DFT results

Within DFT-HSE06, Be on Mg's site in MgAl2O4 spinel (Fd-3m) is found to have a r$_{min}$(Be–O), charge state q = +2 of 1.66 Å, a magnitude of the Be displacement from its lattice site for defect charge +2 of 0.30 Å, a r$_{min}$(Be–O), charge state q = +1 of 1.63 Å and a magnitude of the Be displacement from its lattice site for defect charge +1 of 0.51 Å.

Be on the Si site ($\mathrm{Be_{Si}}$) in HfSiO$_{4}$ (I4$_{1}$/amd) was studied in DD-RSH-CAM (remark: this charge state isn't settled), where its r$_{min}$(Be–O), charge state q = +2 equals 1.42 Å, its magnitude of the Be displacement from its lattice site for defect charge +2 equals 0.43 Å, its r$_{min}$(Be–O), charge state q = +1 equals 1.52 Å, its magnitude of the Be displacement from its lattice site for defect charge +1 equals 0.17 Å, its r$_{min}$(Be–O), charge state q = 0 equals 1.57 Å and its magnitude of the Be displacement from its lattice site for defect charge 0 equals 0.21 Å.

Be on Si's site in ZrSiO4 (I41/amd) was studied in DFT-r2SCAN, where its r$_{min}$(Be–O), charge state q = 0 equals 1.61 Å, its magnitude of the Be displacement from its lattice site for defect charge 0 equals 0.01 Å, its r$_{min}$(Be–O), charge state q = -1 equals 1.61 Å, its magnitude of the Be displacement from its lattice site for defect charge -1 equals 0.13 Å, its r$_{min}$(Be–O), charge state q = -2 equals 1.63 Å and its magnitude of the Be displacement from its lattice site for defect charge -2 equals 0.01 Å.